crystal	space group	system	functional	remark	result
tetragonal GeO2	-	Ce substitutional on Ge	r²SCAN with HSE06 band edges + a polaron self-interaction correction	not checked against measurements	zero-phonon line (ZPL) for electron capture at q = +1 3.48 eV; lattice reorganization energy λ (e⁻ capture, initial q = +1) 1.15 eV; mean phonon energy of the q → q − 1 electron-capture transition with q = +1 68 meV; lower-bound Huang-Rhys factor for capture of an electron by the defect with charge +1 17.0; classical barrier for electron capture by multiphonon emission at a center of charge +1 1.18 eV; PL FWHM (300 K, electron capture, initial charge +1) 0.71 eV
beta-Si3N4	P63/m	v_N-Ti_Si pair, charge -3, spin 1, on the N site with 3 Si at a mean 1.74 Å, about Cs symmetry, nucleus: Ti with 3 N at 2.02 to 2.11 Å and 2 Si at 2.48 Å, part of the defect and with the most spin	HSE06	transition-metal guests' couplings missed their lab check; the ground state is unsure; the orbital term is left out, and may be large	⁴⁷Ti anisotropic hyperfine coupling b (A∥ = a + 2b) -4.66 MHz